Calculated properties

[r2SCAN] BaAl2Se4 in I422, no. 97: average electron effective mass = 0.49 m0